Formula	Space group	System	Method	Remark	Result	observed
2H-WS2	P63/mmc	neutral H interstitial, 24-atom cell, W-rich	LDA	doubtful: it includes the strain energy of another functional's geometry	E_form 1.42 eV	-
Al2NP	P3m1	Si dopant on a P site, substitution level 1/9	r²SCAN	-	substitutional energy 2.73 eV	-
In3Ga3S2Se4	Cm	-	PBE0@PBE	-	computed bandgap energy 1.83 eV	-
SrCu5	P6/mmm	neutral Cu-site vacancy (6-fold site), 36-atom supercell at +3% (0001) epitaxial strain	GGA-PBE	-	average nearest-neighbor outward relaxation at the defect site 0.007 Å; largest host-atom relaxation distance 0.126 Å	-
CdIn2	C2/m	(001) surface, 15.2 Å film	GGA-PBEsol	-	computed bandgap energy 0.00 eV	-
LiH	Fm-3m	(001) surface, 4.0 Å film	PBEsol+D3(BJ)	-	electron affinity χ 1.10 eV	-
GaBN2	P3m1	(11-20) surface, 8.6 Å film	HSE06@PBE	-	computed bandgap energy 3.31 eV	-
WMo3S8	Pmm2	Cr dopant on a Mo site (site 3 of 3), substitution level 1/6	PBE+D3(BJ)	doubtful	substitutional energy 0.78 eV	-
ScGa3O6	R3	-	r²SCAN	doubtful: two programs disagree under PBEsol	directionally averaged hole effective mass (harmonic mean) 1.946 m₀	-
orthorhombic tridymite (SiO2)	C2221	-	PBE+D3(BJ)	doubtful: it includes the strain energy of another functional's geometry	formation energy per atom -2.71 eV per atom	SiO2 (phase not stated): formation enthalpy -910.7 kJ/mol, or -3.146 eV/atom (298 K)
Si3GeSn2	P3m1	-	r2SCAN+D3(BJ)	doubtful: it includes the strain energy of another functional's geometry	formation energy per atom 0.12 eV per atom	-
SrCaO2	P-6m2	(11-20) face, film 5.1 angstroms in thickness	HSE06+D3(BJ)	-	computed bandgap energy 1.77 eV	-
In6AlGaTe7S	Cm	-	MACE-MPA-0 (machine-learned potential)	-	bulk modulus 19 GPa	-
BaPtSi	-	thin film exposing the (001) face, ca. 10 Å thick, in the ordered crystal's own setting	GGA-PBE	-	computed bandgap energy 0.00 eV	-
LaFeSi	P4/nmm	-	GGA-PBEsol	-	DOS within ~0.2 eV of EF 0.889 states/eV per atom	-
PtNiGe2	Pmn21	(100) face, film 5.4 angstroms in thickness	SevenNet-l3i5 (machine-learned potential)	-	surface energy per unit area 1.03 J/m²	-